Simulation summary

In3GaTe4 (Cmmm)
functional: MS1
density of states within about 0.4 eV of the Fermi energy: 0.415 states/eV per atom

Ca$_{3}$Ni$_{2}$Sn$_{4}$ (C2/m, #12), Ga atom occupying a Sn lattice site (9-fold site), 1 in 16
functional: HSE12
density of states within about 0.4 eV of the Fermi energy: 0.335 states/eV per atom

Mg$_{2}$HfIn (P4/mmm, #123), Nb atom occupying a Hf lattice site, 1 in 8
functional: r2SCAN
density of states within about 0.4 eV of the Fermi energy: 0.406 states/eV per atom

β-zirconium monosilicide, Ni atom occupying a Si lattice site, 1 in 12
functional: r2SCAN
density of states within about 0.4 eV of the Fermi energy: 0.420 states/eV per atom

karelianite (vanadium trioxide), H atom occupying an O lattice site, 1 in 24
functional: r2SCAN
density of states within about 0.4 eV of the Fermi energy: 0.440 states/eV per atom
near-E$_{F}$ spin polarization: 99.05 %
net spin magnetic moment per cell: 33 μ_B
highest spin magnetic moment among all atomic sites: 1.766 μ_B

Ca$_{3}$Pd$_{2}$Ag$_{7}$ (R$\bar{3}$m, #166)
functional: PBEsol
density of states within about 0.4 eV of the Fermi energy: 0.415 states/eV per atom
Hill shear modulus: 30.81 GPa
Young's modulus (Voigt–Reuss–Hill average): 82.29 GPa
stiffness matrix element C11: 128.2 GPa
stiffness matrix element C12: 62.95 GPa
stiffness matrix element C13: 57.80 GPa

cubic Laves phase YbPt$_{2}$
functional: r2SCAN
remark: doubtful
density of states within about 0.4 eV of the Fermi energy: 4.350 states/eV per atom

Ta$_{4}$CuGa (I422, #97), neutral Ta antisite on the Ga site, 24-atom cell
functional: r2SCAN
density of states within about 0.4 eV of the Fermi energy: 0.728 states/eV per atom

V$_{4}$Mo$_{5}$ (C2/m, #12), neutral Mo vacancy (site 2 of 3), 36-atom cell
functional: PBEsol
density of states within about 0.4 eV of the Fermi energy: 0.793 states/eV per atom

ZrNiSi (P4/nmm)
functional: r2SCAN
density of states within about 0.4 eV of the Fermi energy: 0.611 states/eV per atom

AgCu3 (C2/m), Pd substituting for Cu (next to 4 Ag and 8 Cu), 3.7% Pd
functional: PBEsol
density of states within about 0.4 eV of the Fermi energy: 0.300 states/eV per atom

Ca6Zn5Ga (Cmmm)
functional: GAM
density of states within about 0.4 eV of the Fermi energy: 0.647 states/eV per atom